DFT results

compound  symmetry  case  observed  method  remark  static dielectric constant ε0
sodium titanium tungsten nitride Na2TiWN4  I-4  -  -  PBEsol  -  13.4
MgBeSi2As4  I-4  -  -  PBEsol  doubtful  12.7
sodium strontium aluminum fluoride NaSrAlF6  P312  -  -  PBEsol  -  7.8
CdSnTeO6  P312  -  -  PBEsol  -  11.5
BaHN  Pnma  -  -  r2SCAN  -  19.1
potassium silver chloride K3AgCl4  Cmmm  lattice parameters set to K3NaCl4 values  -  r2SCAN  -  10.8
LiInSSe  I212121  +3% [100] uniaxial strain, lateral dimensions fixed  -  PBEsol  -  8.7
MgCd2HgSe4  I-42m  -  -  PBEsol  doubtful  12.3
Cs2ClBr  P4/mmm  -  -  PBEsol  -  6.3
CdBe2S2Se  Imm2  +1.6% strain applied along the [100] axis  -  r2SCAN  -  8.9
cesium rubidium gold phosphide CsRb2Au3P2  R-3m  -  -  r2SCAN  -  11.4
beryllium zinc telluride BeZn3Te4  I-42m  +2% biaxial strain in (001), no Poisson relaxation  -  r2SCAN  -  10.5
InGaAlPAs2  Cm  -  -  PBEsol  doubtful  13.9
K2ZnGeO4  I-4  -  -  PBEsol  -  9.8
Cs2AgBr  P4/mmm  -  -  PBEsol  -  9.0
tin selenide SnSe  I4/m  -  SnSe (orthorhombic, distorted NaCl, Pnma): static permittivity 45  r2SCAN  -  14.3